Computed values

r2SCAN+rVV10 shifted to the HSE06 gap gives AcNb6Cl18 in R-3 a refractive index at 589 nm (across c) of 2.55 and a refractive index at 589 nm (along c) of 2.58. r2SCAN shifted to the HSE06 gap gives Ac<sub>2</sub>NpO<sub>6</sub> in No. 58 a refractive index at 589 nm (along a) of 1.94, a refractive index at 589 nm (along b) of 1.86 and a refractive index at 589 nm (along c) of 1.89. r2SCAN+rVV10 shifted to the HSE06 gap predicts that Cs4YNp3S8 in R-3m has a refractive index at 589 nm (across c) of 2.64 and a refractive index at 589 nm (along c) of 2.28. r2SCAN shifted to the HSE06 gap predicts that Ca<sub>3</sub>Zr<sub>3</sub>WN<sub>8</sub> in No. 166 has a refractive index at 589 nm (across c) of 3.49 and a refractive index at 589 nm (along c) of 2.96. r2SCAN+rVV10 shifted to the HSE06 gap gives Cs2PtI2Br4 in I4/mmm a refractive index at 589 nm (across c) of 2.51 and a refractive index at 589 nm (along c) of 2.96. r2SCAN shifted to the HSE06 gap predicts that KLaP<sub>2</sub>S<sub>6</sub> in No. 14 has a refractive index at 589 nm (along b) of 2.29, a refractive index at 589 nm (at 6° from a) of 2.30 and a refractive index at 589 nm (nearly perpendicular to the ab plane) of 2.39. r2SCAN+U shifted to the HSE06 gap gives SrCr3(P2O7)2 in P21/c a refractive index at 589 nm (along b) of 1.66, a refractive index at 589 nm (nearly perpendicular to the bc plane) of 1.67 and a refractive index at 589 nm (at 8° from c) of 1.68. r2SCAN+rVV10 shifted to the HSE06 gap gives Na4P2Se6 in Cmce a refractive index at 589 nm (along a) of 2.45, a refractive index at 589 nm (along b) of 2.33 and a refractive index at 589 nm (along c) of 2.50.